Simulation summary

HSE06 predicts that Rb₂W₂O₇ [#14] has a calculated min. direct gap of 4.59 eV, a theoretical density of 6.23 g cm⁻³ and a signed distance to the hull of all other phases (positive above) of -7 meV per atom.

r2SCAN+rVV10 predicts that HgIn₂Te₂ [#11] has a mean atomic volume of 30.1 Å^3/atom.

the study of doping limits (r2SCAN+rVV10, against HSE06's band edges) gives orthorhombic MgSiN₂ an EC − EF at the n-type doping limit of 0.83 eV and a p-type Fermi-level pinning energy above the valence-band maximum of 0.63 eV.

RPBE gives a (103)-oriented surface of PbZr₂O₂ [#139] a hydrogen adsorption energy calculated with the RPBE functional of -0.21 eV, a nitrogen adsorption energy calculated with the RPBE functional of -1.14 eV and a hydrogen adsorption energy minus nitrogen adsorption energy calculated with the RPBE functional of 0.92 eV.

GGA-PBEsol predicts that RuPt15Si8 [F-43m] has an enthalpy of formation of -0.75 eV atom⁻¹.

r²SCAN gives ordered Sr₀.₈Ca₀.₂O [#12] a K0 of 96 GPa.

DD-RSH-CAM with spin-orbit coupling predicts that BiZnO₃ [#146] has a calculated band gap of 1.99 eV.

r²SCAN gives the (110) surface of HfTi2O6 [P42/mnm] an ionization energy of 7.67 eV.

derived from r2SCAN, and from the RPA on the lowest face (on RPBE's orbitals, with r2SCAN's relaxation) predicts that NaCuO₂ [#12] has a RPA Griffith toughness of 0.265 MPa √m.

r²SCAN gives SrSi₇P₁₀ [#1] a high-frequency dielectric constant ε∞ (r2SCAN) of 10.16.

r²SCAN gives rocksalt-derived Mg₂NbN₃ [#12] a theoretical density of 4.88 g cm⁻³, a signed distance to the hull of all other phases (positive above) of 17 meV per atom and a cohesive energy (E_coh) of 5.26 eV atom⁻¹.

GGA-PBEsol gives In₈BiAs₇ [#216] a K0 of 52 GPa.